## AgTa2O6 (space group C2/m)
HSE06 results
calculated band-gap energy: 1.81 eV

## PdGeTeS2 (space group C2/m)
HSE06 results
calculated band-gap energy: 1.70 eV

## SrYAgS3 (space group C2/m)
HSE06 results
calculated band-gap energy: 1.78 eV

## Nd2HoIn3Te6 (space group C2/m, monoclinic)
HSE06 results
remark: 4f levels left out
calculated band-gap energy: 0.14 eV

## Ca2NiPd3Ga4 (space group P-4m2, tetragonal)
r2SCAN results
calculated band-gap energy: 0.00 eV

## C12H19NNiSi (space group P-1)
HSE06 results
calculated band-gap energy: 3.77 eV

## Sr2Mg16In (space group R3m, rhombohedral)
r2SCAN results
calculated band-gap energy: 0.00 eV

## Pd5CuAu2 (space group I4/mmm, tetragonal)
r2SCAN results
calculated band-gap energy: 0.00 eV

## Hg(ClO3)(OH) (space group Pbcm)
HSE06 results
calculated band-gap energy: 4.43 eV

## Co2NiGe2 (space group Pmma)
HSE06 results
calculated band-gap energy: 0.00 eV

## KGdCoO3 (space group Cmcm, orthorhombic)
HSE06 results
calculated band-gap energy: 2.40 eV

## Fe2CoPdN (space group P4/mmm, tetragonal)
HSE06 results
calculated band-gap energy: 0.00 eV

## WMoO6 (space group Amm2, orthorhombic)
HSE06 results
calculated band-gap energy: 2.74 eV

## Li2CuF6 (space group Pnnm, orthorhombic)
HSE06 results
calculated band-gap energy: 2.17 eV

## LaAuZn2Ga (space group Imm2)
r2SCAN results
calculated band-gap energy: 0.00 eV

## PdSnSb (space group P21/c, monoclinic)
HSE06 results
calculated band-gap energy: 0.00 eV

## Li3PbF7 (space group Cm, monoclinic)
HSE06 results
calculated band-gap energy: 4.89 eV

## Sr3Ag4Si2 (space group C2/m)
r2SCAN results
calculated band-gap energy: 0.00 eV

## CaLaCuTeS2 (space group Cmcm)
HSE06 results
calculated band-gap energy: 1.46 eV

## Zn3(PO4)2·H2O (space group P21/c, monoclinic)
HSE06 results
calculated band-gap energy: 5.56 eV

## La3CuSiSe7 (space group P63)
HSE06 results
calculated band-gap energy: 2.27 eV

## BiSb2 (space group Cm, monoclinic)
HSE06 results
calculated band-gap energy: 0.00 eV

## MnGa4O8 (space group C2/m, monoclinic)
HSE06 results
calculated band-gap energy: 3.27 eV

## ScAlO3 (space group P21/m, monoclinic)
HSE06 results
calculated band-gap energy: 6.78 eV